[LAK on r2SCAN geometries] amorphous Ga-Zn oxide (Ga:Zn = 1:2), Zn atom (neighbours O at 1.91, 1.95, 1.96 and 2.13 Å; nearest metal Zn at 2.82 Å; 4.65 Å from the defect) at an O vacancy (charge +1; the missing O was bonded to 1 Ga and 2 Zn; nearest metals Ga at 1.6 Å, Zn at 1.9 Å, Zn at 2.1 Å, Ga at 2.9 Å and Zn at 3.4 Å) (remark: not checked against measurements; a learned potential made the glass; the isotropic part lacks core polarization; this form is never the stable one in HSE06): ⁶⁷Zn isotropic hf coupling = 9.1 MHz, principal ⁶⁷Zn HFCC (smallest in magnitude) = 8.4 MHz, principal ⁶⁷Zn hyperfine coupling constant of intermediate magnitude = 8.8 MHz, ⁶⁷Zn hyperfine tensor eigenvalue of greatest magnitude = 10.1 MHz